First-principles data

NaNi(SO4)F (space group C2/c) | a test of r2SCAN+U's magnetic order (no splitting calculated) | average altermagnetic spin splitting (HSE06) 0.000 eV
Rb2SF6 (space group C2/m) | r2SCAN meta-GGA | formation energy -2.28 eV per atom